Calculated properties

Formula	System	Method	Remark	Segregation energy from an interstitial site in bulk Mo (negative if bound) [eV]
nitrogen at the Σ3 (110) twist boundary in body-centered cubic molybdenum	solute in its most stable interstitial site, area per solute 0.84 nm²	r2SCAN	this method missed its lab check	-1.38